Within DFT-r2SCAN, an In atom (neighbours O at 2.11, 2.13, 2.16 and 2.31 Å; nearest metal Zn at 2.77 Å; 2.84 Å from the defect) with the most spin in its sphere at an O vacancy (charge +1; the missing O was bonded to 2 In, 1 Ga and 1 Zn; nearest metals Ga at 1.9 Å, Zn at 2.4 Å, In at 2.7 Å, In at 2.8 Å and Zn at 3.4 Å) in amorphous InGaZnO4 of low density (4.75 g/cm³) (remark: a learned potential made the glass; this form is never the stable one in HSE06) is found to have a s-orbital spin population in the atom's PAW sphere of 0.087 electrons, a p-orbital spin population in the atom's PAW sphere of 0.066 electrons and a d component of the site-projected spin magnetisation (PAW sphere) of 0.014 electrons.